Calculated properties

| formula | space group | theory | bulk modulus [GPa] | measured |
|---|---|---|---|---|
| orthorhombic Bi2CuKS4 | #36 | r2SCAN | 30 | - |
| Mo3Mn3B8 | Pmm2 | r2SCAN | 266 | - |
| tetragonal AlCuTe4Zn2 | #121 | r2SCAN | 53 | - |
| tetragonal SiC4H8Br4 | #114 | r2SCAN | 7 | - |
| orthorhombic Cu2MgSe4Si | #31 | r²SCAN+rVV10 | 68 | - |
| orthorhombic As2Ga2Rb3 | #71 | r2SCAN | 24 | - |
| cubic MnTi | #221 | r2SCAN | 92 | - |
| rhombohedral BBrN2Sr2 | #166 | r2SCAN | 49 | - |
| monoclinic LaSb3Te6 | #11 | r²SCAN+rVV10 | 29 | - |
| orthorhombic Mn4Si2Tm | #65 | r2SCAN | 102 | - |
| MnNiAs | Pnma | r2SCAN | 125 | - |
| orthorhombic Cu2FeO4 | #74 | r²SCAN+U | 165 | - |
| tetragonal Nb4O5 | #137 | PBEsol | 248 | - |
| Cu2Au5 | C2/c | r2SCAN | 150 | - |
| Co2CrAl | Fm-3m | r2SCAN | 216 | - |
| rhombohedral AlFe3Li4O8 | #166 | r²SCAN+U | 137 | - |
| tetragonal BeCdP4Si2 | #121 | r2SCAN | 91 | - |
| tetragonal Co4GeMn3 | #139 | r2SCAN | 206 | - |
| trigonal BaCuK | #164 | r2SCAN | 9 | - |
| Ca2Sn3O8 | C2/m | r2SCAN | 122 | - |
| CuMnGaSe3 | Cm | r²SCAN+rVV10 | 65 | - |
| triclinic Na2Ni7O14 | #2 | r²SCAN+U | 68 | - |
| orthorhombic GaMgO4V | #74 | r²SCAN+U | 179 | - |
| spinel GeNi2O4 | - | r²SCAN+U | 208 | bulk modulus 203 GPa |